DFT results

Formula  System  Theory  Remark  E_act vs. separately adsorbed reactants [eV]
*CH3C(CH)CC(CH2)CH3 + *O → *CH3C(CH)CC(CH)CH3 + *OH on Ru(10-11)  -  RPBE//rev-vdW-DF2  -  1.47
SiH4* + Br* → SiH3* + HBr* on Mo(110) (6.2 Br/nm² precoverage)  1.12 nm² cell  RPBE//rev-vdW-DF2  an adsorbed state may be short-lived; it may split as it lands; the barrier may be too high, as the path starts above the reactants' lowest state; only an estimate, as no saddle converged; further bonds break past the saddle  2.15